Within r²SCAN, the V_{N}-Mg_{B} complex in cubic BN (global-minimum configuration found for each charge state) (remark: not checked against measurements) is found to have a lowest principal elastic dipole moment at charge 0 (positive sign: defect expands the lattice) of 11.1 eV, an intermediate eigenvalue of the elastic dipole tensor in charge state 0 (positive for lattice expansion) of 15.9 eV and a largest eigenvalue of the defect force-dipole tensor at charge 0 (positive when the defect expands the lattice) of 15.9 eV.

Interstitial Si at the C core of the vacancy-type Frank partial dislocation in SiC (space group P63mc, #186) (4H, 1/4[0001] Burgers vector, ⟨11-20⟩ line, (0001) fault, lowest core configuration found, one defect per 12.3 Å of dislocation line) was studied in HSE06 on r2SCAN geometries (remark: not checked against measurements), where its thermodynamically stable defect charge state at the core, midgap Fermi level equals 1 e, its most stable charge state in the bulk with the Fermi level at mid-gap equals 2 e, its (+2/+1) transition level above the bulk valence band maximum for the defect at the dislocation core equals 1.13 eV, its (+1/0) transition level above the bulk valence band maximum for the defect at the dislocation core equals 1.70 eV, its (+3/+2) transition level above the bulk valence band maximum for the defect in bulk material equals 0.87 eV and its (+2/0) transition level above the bulk valence band maximum for the defect in bulk material equals 2.17 eV.

The Ti_{Al}-Si_{Al} complex in wurtzite AlN (space group P63mc, #186) (charge -1, spin 3/2, about C1 symmetry, nucleus: Al with 4 N at 1.85 to 1.91 Å, 5.24 Å from the atom with the most spin) was studied in HSE (remark: the isotropic part lacks core polarization), where its a_iso(²⁷Al) equals 18.0 MHz and its ²⁷Al dipolar hyperfine coupling b (A_∥ = a_iso + 2b) equals 0.82 MHz.

Within r2SCAN on HSE06 geometries, Ga on Zr's site next to a vacancy of O in monoclinic ZrO2 (space group P21/c) (charge 0, spin 1/2, on the O site with 3 Zr at a mean 2.09 Å, about C1 symmetry, nucleus: Zr with 6 O at 2.04 to 2.28 Å, 3.48 Å from the atom with the most spin) (remark: this charge is never the stable one) is found to have an atomic spin population (Voronoi partitioning) of 0.217 electrons.

the reaction Ru(acac)2(CO)2* → Ru(CH3C(O)CHC(CH2)O)(acac)(CO)2* + H* on Ru(10-15) precovered with 5.9 NH per nm² (1.69 nm² cell, acac: acetylacetonate) was studied in harmonic transition-state theory on rev-vdW-DF2 (remark: this method missed its lab check on clean surfaces' barriers; the search may have missed a lower arrangement of the layer; may be too fast, as any rise to the separated fragments isn't counted), where its log10 of the forward rate constant in s⁻¹ at 200 °C equals 6.1, its log10 of the forward rate constant in s⁻¹ at 300 °C equals 7.2, its log10 of the forward rate constant in s⁻¹ at 400 °C equals 8.1 and its log10(reaction probability per collision from the gas) at 300 °C, site blocking by the layer ignored equals 0.0.

Within rev-vdW-DF2, Ni(CO)3 adsorbed on the Si-terminated NiSi2(111) surface pre-covered by 15.6 Ni nm⁻² (1.15 nm² surface supercell) is found to have a d_min(Ni–Si), adsorbate Ni to surface Si of 2.34 angstrom, a nearest-neighbour distance from adsorbate Ni to surface Ni of 2.46 angstrom, a d_min(C–Ni), adsorbate C to surface Ni of 1.85 angstrom, an adsorbate Ni–C bond length of 1.95 angstrom and an adsorbate C–O bond length of 1.17 angstrom.

The reaction O-WCl4* + BH3 → O-WHCl3* + BH2Cl (ligand swap with a co-reactant; following O-H* + WCl5 → O-WCl4* + HCl; the grafted W is bonded to one O and one OH of the surface) on α-cristobalite SiO2(101) with 4.9 single silanols per nm² (1.63 nm² cell) was studied in RPBE//r2SCAN+rVV10 (remark: not checked against measurements; a lower path may exist), where its activation barrier relative to the adsorbed state equals 0.73 eV, its TS energy vs. separated reactants equals -0.19 eV, its reverse barrier (from the adsorbed state) equals 0.57 eV and its ΔE‡_overall, largest rise from any state to a subsequent one, desorption step included equals 0.73 eV.

an unsupported 6-cation-layer HfO2 (100) slab cleaved from the antipolar Pbca phase (clean surfaces, biaxial strain ε = -3%, indices of the 10.0 × 5.2 × 5.0 Å bulk cell) was studied in r2SCAN+rVV10 (remark: not checked against measurements; it may have no barrier to the lower form; only metastable), where its effective coordination number (ECN) in cation layer 1, counting from the face with higher E_vac equals 4.9, its effective coordination number (ECN) in cation layer 2, counting from the face with higher E_vac equals 5.7, its effective coordination number (ECN) in cation layer 3, counting from the face with higher E_vac equals 6.9, its effective coordination number (ECN) in cation layer 4, counting from the face with higher E_vac equals 6.9, its effective coordination number (ECN) in cation layer 5, counting from the face with higher E_vac equals 6.0 and its effective coordination number (ECN) in cation layer 6, counting from the face with higher E_vac equals 5.1.

Within PW6B95-D3(BJ)//ωB97X-D3(BJ), the gas-phase protolysis YCl3 + HCOOH → Y(HCOO)Cl2 + HCl (remark: the same calculation in ωB97M-V missed its lab check on activation energies; the saddle lies below the separated products) is found to have an activation enthalpy ΔH‡ at 298 K for the singlet pathway from isolated reactants of -73.1 kJ/mol.

Within PBE0-D3(BJ)//ωB97X-D3(BJ), the gas-phase dissociation VPhCl3 → VCl3 + Ph (remark: not checked against measurements) is found to have a bond dissociation energy at 0 K of 2.16 eV.

Within detailed balance with unit sticking on rev-vdW-DF2, cyclo[CH(CH2CH3)CH2CH2CH2CH2]* on Rh(100) (remark: this method missed its lab check on binding energies) is found to have a log10(k_des/s⁻¹) at 200 °C of 7.1, a log10(k_des/s⁻¹) at 300 °C of 8.8 and a log10(k_des/s⁻¹) at 400 °C of 9.9.

Within RPBE//rev-vdW-DF2, the reaction MoO2(acac)2* → MoO(acac)2* + O* on Mo(110) precovered with 4.6 O per nm² (1.75 nm² cell, acac: acetylacetonate) (remark: the barrier may be too high, as the path starts above the reactants' lowest state; the saddle has no imaginary mode on a rigid slab; it binds differently on the clean surface) is found to have a transition-state energy relative to that on the clean surface, both referenced to the gas phase of 0.89 eV.